Simulation summary

At the RPBE//rev-vdW-DF2 level, the reaction Rh(C2H4)2(Cp)* → Rh(C2H4)2* + (Cp)* on Rh(111) precovered with 5.1 O per nm² (1.57 nm² cell) (remark: only an estimate, as no saddle converged) shows an intrinsic activation energy of the surface step, from the adsorbed reactant of 1.52 eV. At the optB88-vdW//rev-vdW-DF2 level, the reaction AlH(CH3)2* → Al(CH3)2* + H* on Al-terminated θ-CuAl2(001) precovered with 2.2 dmap per nm² (1.83 nm² cell, dmap: 1-dimethylamino-2-propoxide) (remark: the same calculation in rev-vdW-DF2 missed its lab check on clean surfaces' barriers; the layer rearranges into a higher form than its reference, and a lower one may exist; the surface itself rearranges) shows an intrinsic activation energy of the surface step, from the adsorbed reactant of 0.57 eV. At the RPBE//rev-vdW-DF2 level, the reaction Ir(hfac)(CO)2* → Ir(CF3C(O)CC(CF3)O)(CO)2* + H* on Ir(211) precovered with 7.7 NH per nm² (1.82 nm² cell, hfac: hexafluoroacetylacetonate) (remark: an adsorbed state may be short-lived; it may split as it lands; the barrier may be far too high, as the path may not begin at the reactant's lowest pose; the reactant is unbound in this method, so this means little) shows an intrinsic activation energy of the surface step, from the adsorbed reactant of 2.58 eV. According to rev-vdW-DF2, the reaction Ni(CH2CHCH2)* → Ni* + CH2CHCH2* on Si-terminated NiSi2(111) precovered with 15.6 Ni per nm² (A = 1.15 nm²) (remark: this method missed its lab check on clean surfaces' barriers; the saddle has no imaginary mode on a rigid slab; DFT didn't follow the whole path) has an intrinsic activation energy of the surface step, from the adsorbed reactant of 1.14 eV and a reverse reaction barrier with respect to separately adsorbed products of 0.55 eV. At the rev-vdW-DF2 level, the reaction SiH2OH* → SiHOH* + H* on Ru(10-11) (remark: this method missed its lab check) shows an intrinsic activation energy of the surface step, from the adsorbed reactant of 0.01 eV. At the rev-vdW-DF2 level, I elimination from adsorbed AlI3 to adsorbed AlI2 on Al-terminated Al3Ti(110) already carrying 6.4 I/nm² (A = 1.4 nm²) (remark: this method missed its lab check on clean surfaces' barriers; the layer rearranges into a higher form than its reference, and a lower one may exist; an adsorbed state may be short-lived; it may split as it lands; the layer has a lower arrangement that the search missed; the surface itself rearranges; only an estimate, as no saddle converged; the reactant is unbound in this method, so this means little) shows an intrinsic activation energy of the surface step, from the adsorbed reactant of 0.71 eV. According to optB88-vdW//rev-vdW-DF2, the reaction SiH3CH3* → CH3* + SiH3* on Ni/Si-terminated NiSi(111) precovered with 1.9 (EtCp) per nm² (A = 1.54 nm²) (remark: the same calculation in rev-vdW-DF2 missed its lab check on clean surfaces' barriers; only an estimate, as no saddle converged) has an intrinsic activation energy of the surface step, from the adsorbed reactant of 0.97 eV, a reverse reaction barrier with respect to separately adsorbed products of 2.28 eV and a transition-state energy relative to the gas-phase reactant of 0.66 eV. At the RPBE//rev-vdW-DF2 level, SiHI2* → SiI2* + H* on the Si-terminated Mo5Si3(110) surface shows an intrinsic activation energy of the surface step, from the adsorbed reactant of 0.68 eV. At the RPBE//rev-vdW-DF2 level, Zr(CH3)2* dissociation to Zr(CH3)* and CH3* on the Si termination of ZrSi2(021) (c < a < b setting) (remark: the barrier may be too low, as DFT didn't follow the whole path) shows an intrinsic activation energy of the surface step, from the adsorbed reactant of 0.18 eV. At the rev-vdW-DF2 level, the reaction Al(CH3)2Cl* → Al(CH3)2* + Cl* on Al/Ni-terminated NiAl(110) precovered with 3.0 (EtCp) per nm² (1.64 nm² cell) (remark: this method missed its lab check on clean surfaces' barriers; it may split as it lands; getting through the layer probably has a higher barrier) shows an intrinsic activation energy of the surface step, from the adsorbed reactant of 1.17 eV. At the RPBE//rev-vdW-DF2 level, the reaction Al(EtCp)Cl2* → Al(EtCp)Cl* + Cl* on Al/Co-terminated CoAl(110) (remark: an adsorbate's ring lies on the surface, and has nearly left its metal) shows an intrinsic activation energy of the surface step, from the adsorbed reactant of 0.11 eV. According to RPBE//rev-vdW-DF2, the reaction H2O2* → 2 OH* on Mo(110) precovered with 4.5 N(CH3)2 per nm² (1.12 nm² cell) (remark: the layer rearranges into a higher form than its reference, and a lower one may exist; only an estimate, as no saddle converged; the reactant is unbound in this method, so this means little) has an intrinsic activation energy of the surface step, from the adsorbed reactant of 0.12 eV. At the r2SCAN+rVV10//rev-vdW-DF2 level, the reaction NiO(tmeda)* → NiO* + tmeda* on Ni(111) (tmeda: tetramethylethylenediamine) (remark: the same calculation in rev-vdW-DF2 missed its lab check; the saddle has no imaginary mode on a rigid slab; DFT didn't follow the whole path) shows an intrinsic activation energy of the surface step, from the adsorbed reactant of 1.59 eV. According to rev-vdW-DF2, the reaction Ta(NH3)F5* → TaF5* + NH3* on N-terminated ε-TaN(10-11) (remark: this method missed its lab check) has an intrinsic activation energy of the surface step, from the adsorbed reactant of 0.87 eV. According to rev-vdW-DF2, the elementary step SiH3Cl* → SiH3* + Cl* on NbSi2(10-12) (Si termination) with CH3 pre-adsorbed at 7.8 per nm² (A = 1.53 nm²) (remark: this method missed its lab check on clean surfaces' barriers; the surface itself rearranges; the layer rearranges into a higher form than its reference, and a lower one may exist; the barrier may be too high, as the path starts above the reactants' lowest state; may include a further rebuilding of the surface; the barrier may be too low, as DFT didn't follow the whole path) has an intrinsic activation energy of the surface step, from the adsorbed reactant of 0.80 eV and a reverse reaction barrier with respect to separately adsorbed products of 1.31 eV. At the rev-vdW-DF2 level, Si3H8(ads) → SiH3SiH2SiH2(ads) + H(ads) on Si-terminated IrSi(011), axes b < a < c, at an F precoverage of 5.1 nm⁻² (A = 1.57 nm²) (remark: this method missed its lab check on clean surfaces' barriers; an adsorbed state may be short-lived; it may split as it lands) shows an intrinsic activation energy of the surface step, from the adsorbed reactant of 0.17 eV. According to RPBE//rev-vdW-DF2, H2O* → OH* + H* on the Si-terminated MnP-type RhSi(011) surface (b < a < c setting) with 12.6 Si nm⁻² preadsorbed (A = 1.58 nm²) (remark: the surface itself rearranges; the layer rearranges into a higher form than its reference, and a lower one may exist; the search may have missed a lower arrangement of the layer) has an intrinsic activation energy of the surface step, from the adsorbed reactant of 0.22 eV, a reverse reaction barrier with respect to separately adsorbed products of 1.27 eV, a transition-state energy relative to the gas-phase reactant of 0.25 eV and a change in transition-state energy from the clean surface, with both energies relative to the gas of 0.15 eV. At the r2SCAN+rVV10//rev-vdW-DF2 level, cyclo[CH2CH2CH2CH2CHCH](ads) → cyclo[CH2CH2CH2CHCHCH](ads) + H(ads) on Si-terminated MoSi2(10-11) (hexagonal phase) (remark: the same calculation in rev-vdW-DF2 missed its lab check) shows an intrinsic activation energy of the surface step, from the adsorbed reactant of 1.59 eV and a transition-state energy relative to the gas-phase reactant of -0.03 eV. According to optB88-vdW//rev-vdW-DF2, the reaction SiH3CH3* → SiH2CH3* + H* on Si-terminated C54-TiSi2(111) precovered with 4.4 CH3CH(CH3)O per nm² (1.36 nm² cell) (remark: the same calculation in rev-vdW-DF2 missed its lab check on clean surfaces' barriers; the surface itself rearranges; the layer rearranges into a lower form than its reference; an adsorbed state may be short-lived; the layer has a lower arrangement that the search missed; the saddle has no imaginary mode on a rigid slab; counts from the reactant's rearranged layer; the top may be too high, as its layer is in a higher form than the reactant's; the search may have missed a lower arrangement of the layer; a reactant or product has no intact minimum) has an intrinsic activation energy of the surface step, from the adsorbed reactant of 1.22 eV. According to optB88-vdW//rev-vdW-DF2, hydrogen transfer from cyclo[CH2CH2CH2CH2CH2CH2CH2CH]* to the mixed Al–Cu-terminated η2-CuAl(001) surface (axes b < c < a), giving cyclo[CH2CH2CH2CH2CH2CH2CHCH]* + H* (remark: the same calculation in rev-vdW-DF2 missed its lab check) has an intrinsic activation energy of the surface step, from the adsorbed reactant of 1.03 eV. At the RPBE//rev-vdW-DF2 level, the reaction MoF5* → MoF4* + F* on Si-terminated Mo3Si(110) precovered with 17.7 Mo per nm² (1.35 nm² cell) (remark: an adsorbed state may be short-lived; it may split as it lands; further bonds break past the saddle) shows an intrinsic activation energy of the surface step, from the adsorbed reactant of 0.02 eV. At the optB88-vdW//rev-vdW-DF2 level, the reaction Ru(chd)* → Ru(cyclo[CH2CHCHCHCHCH])* + H* on Al/Ru-terminated RuAl(110) (chd: 1,3-cyclohexadiene) (remark: the same calculation in rev-vdW-DF2 missed its lab check; the barrier may be too low, as DFT didn't follow the whole path) shows an intrinsic activation energy of the surface step, from the adsorbed reactant of 0.50 eV. At the r2SCAN+rVV10//rev-vdW-DF2 level, the reaction Zr(C2H4)F3* → ZrF3* + C2H4* on Al-terminated D023-ZrAl3(110) (remark: the same calculation in rev-vdW-DF2 missed its lab check; the saddle has no imaginary mode on a rigid slab) shows an intrinsic activation energy of the surface step, from the adsorbed reactant of 1.32 eV. According to RPBE//rev-vdW-DF2, CH3NC(CH3)O* dissociation to CH3C(O)NCH2* + H* at the (0001) surface of cobalt has an intrinsic activation energy of the surface step, from the adsorbed reactant of 0.86 eV. At the r2SCAN+rVV10//rev-vdW-DF2 level, SiH3* dissociation to SiH2* + H* at the (111) surface of platinum (remark: the same calculation in rev-vdW-DF2 missed its lab check; the saddle is mainly another motion than the bond's breaking) shows an intrinsic activation energy of the surface step, from the adsorbed reactant of 0.00 eV. At the rev-vdW-DF2 level, the reaction HfHCp(NH)Cl* → HfHCp(NH)* + Cl* on Hf/N-terminated HfN(100) (remark: this method missed its lab check) shows an intrinsic activation energy of the surface step, from the adsorbed reactant of 0.23 eV. At the optB88-vdW//rev-vdW-DF2 level, the reaction Mo(C6H6)2* → Mo(cyclo[CCHCHCHCHCH])(C6H6)* + H* on Mo/N-terminated β-Mo2N(001) (remark: the same calculation in rev-vdW-DF2 missed its lab check; an adsorbed state has a lower form, perhaps behind a barrier) shows an intrinsic activation energy of the surface step, from the adsorbed reactant of 0.30 eV. At the RPBE//rev-vdW-DF2 level, the reaction Sc(Me-amd)3* → Sc(Me-amd)2* + Me-amd* on Al/Sc-terminated Al3Sc(111) precovered with 10.3 Sc per nm² (2.03 nm² cell, Me-amd: N,N'-dimethylacetamidinate) (remark: the surface itself rearranges; the program warned about an electronic state) shows an intrinsic activation energy of the surface step, from the adsorbed reactant of 0.40 eV, a transition-state energy relative to the gas-phase reactant of -1.98 eV and a change in transition-state energy from the clean surface, with both energies relative to the gas of -2.36 eV. At the optB88-vdW//rev-vdW-DF2 level, dissociation of adsorbed W(CH3)6 into adsorbed W(CH3)5 and CH3 on the Si-terminated (112) surface of tetragonal WSi2 carrying 7.2 H atoms per nm² (A = 1.24 nm²) (remark: the same calculation in rev-vdW-DF2 missed its lab check on clean surfaces' barriers) shows an intrinsic activation energy of the surface step, from the adsorbed reactant of 0.83 eV and a change in transition-state energy from the clean surface, with both energies relative to the gas of 0.56 eV. According to RPBE//rev-vdW-DF2, the elementary step cyclo[CH(SiI3)CHCHCHCH]* → C5H5* + SiI3* on HfSi(210) (Si termination, cell axes b < c < a) (remark: it probably has a faster way to split; further bonds break past the saddle) has an intrinsic activation energy of the surface step, from the adsorbed reactant of 0.61 eV and a transition-state energy relative to the gas-phase reactant of -0.01 eV.